| compound | space group | system | functional | remark | computed energy band gap [eV] | experiment |
|---|---|---|---|---|---|---|
| orthorhombic intermetallic Fr₃RbAg₄ | Pmmm | - | BEEF-vdW | - | 0.00 | - |
| Zr3NbN4 | R-3m | (11-20) surface, 8.0 Å film | HISS | - | 0.00 | - |
| orthorhombic Ag₂Te₃ (silver telluride) | Immm | - | r2SCAN+SOC | - | 0.00 | - |
| Hg2MgO3 | Cmc21 | - | HSE12 | - | 1.26 | - |
| anti-K2NiF4-type Sr₄Sb₂O | - | - | hybrid DFT (HSE06) | - | 1.56 | - |
| intermetallic WAgCu | - | thin film exposing the (100) face, about 11 Å thick | hybrid DFT (HSE06) | - | 0.00 | - |
| orthorhombic intermetallic TiNi | Cmcm | - | optB88-vdW | - | 0.00 | TiNi (phase not stated): band gap = 0 eV (metallic, no gap) |
| monoclinic TiBr₂ (titanium bromide) | C2/m | isolated sheet, 2 layers | HSE06+D3 | - | 0.68 | - |
| monoclinic ordered Al₀.₂₅Ga₀.₇₅SnTe | Pm | - | HSE06+D3(BJ) | doubtful | 0.29 | - |
| MgCu2SiS2TeSe | Cm | - | HSE12 | - | 2.34 | - |
| monoclinic Ba₆PtS₅ (barium platinum sulfide) | C2/m | - | rev-vdW-DF2 | - | 2.55 | - |
| Ta2VW3 | P4/mmm | (110) surface, 8.9 Å film | HSE12s | - | 0.00 | - |